With r2SCAN, we obtain for Ru5Si3 (space group Pbam) a rate of change of the top mode's frequency with pressure of 2.5 cm-1/GPa, a −∂ln ν/∂ln V for the topmost phonon mode of 1.54, a minimum of −∂ln ω$_i$/∂ln V over modes with ω$_i$ ≥ 50 cm-1 of -0.6 and a bulk modulus of elasticity of 261 GPa.

With r2SCAN, we obtain for MgTiIrAl (space group No. 216) a longitudinal e$_{max}$ of 0.30 C/m2, an effective d$_{33}$ along the optimum direction of 1.2 pC/N, a largest piezoelectric shear constant d of 2.1 pC/N, a magnitude of d$_h$ of 0.0 pC/N, a highest longitudinal piezoelectric coefficient g of 3.7 mV m/N and a maximum thickness-mode electromechanical coupling coefficient k_t² of 0.1 %.